α-quartz SiO₂ (No. 154), complex of Ge at the Si position and a missing Si atom, lowest-energy configuration for each charge state by r²SCAN (remark: depends on the cell's size; the supercell may bias an open shell's anisotropy; not checked against measurements) -> lowest diagonal component of the elastic dipole tensor in its principal axes, for charge state -1 and a Fermi level at the valence band edge (positive if it swells the crystal) -24.3 eV, middle of the three eigenvalues of the elastic dipole P, charge state q = -1, Fermi level pinned at the VBM, P > 0 for expansion -7.4 eV, maximum eigenvalue of the elastic dipole tensor Pij for q = -1 and EF = E_VBM (positive = expansive) 8.4 eV
antipolar orthorhombic ZrO₂ (space group Pbca) in which scandium substitutes for 6.25% of the cations and chlorine for 3.12% of the anions, no applied stress, one SQS realization with cell contents Zr₃₀Sc₂O₆₂Cl₂ by r²SCAN (remark: not checked against measurements) -> energy difference from the polar Pca2_1 phase, E − E(Pca2_1) -13.3 meV per formula unit
excess P atom in non-crystalline Ru₈₀P₂₀, seeded in the largest open-volume sites and relaxed, site-averaged by RPBE on r2SCAN geometries (remark: not checked against measurements; a learned potential made the glass) -> solution energy referenced to bulk P -0.63 eV
decomposition of Al(CH₃)₂Cl* to Al(CH₃)Cl* + CH₃* on PF₃-covered Al/Co-terminated CoAl(110) at 3.3 PF₃/nm², lateral cell area: 0.91 nm² by harmonic transition-state theory on rev-vdW-DF2 (remark: this method missed its lab check on clean surfaces' barriers; an adsorbate has partly split; may be too fast, as any rise to the separated fragments isn't counted) -> log10(k1/s⁻¹), forward step, T = 200 °C 10.2, log10(k1/s⁻¹), forward step, T = 300 °C 10.5, log10(k1/s⁻¹), forward step, T = 400 °C 10.8